Calculated properties

4H-SiC (No. 186), fluorine–aluminum complex (F_C–Al_Si); HSE; E_bind (Fermi level at the valence band maximum, isolated defects minus complex): 2.03 eV; E_bind (Fermi level in the middle of the gap, isolated defects minus complex): 1.47 eV; E_bind (Fermi level at the conduction band minimum, isolated defects minus complex): 1.07 eV; E_bind (neutral pair from neutral constituents, isolated defects minus complex): 4.17 eV
spinel Mg2GeO4, aluminum at the germanium position; r2SCAN with HSE06 band edges (remark: further charges may be stable); E_ZPL (electron capture, initial charge 0): 3.37 eV; relaxation energy E_rel (electron capture, initial charge 0): 1.32 eV; mean phonon energy of the q → q − 1 electron-capture transition with q = 0: 65 meV; lower bound on the electron–phonon coupling strength (Huang–Rhys S) for electron capture at defect charge 0: 20.4; classical barrier for nonradiative electron capture in the 0 charge state: 0.80 eV; E_em (radiative e⁻ capture, initial charge 0): 2.05 eV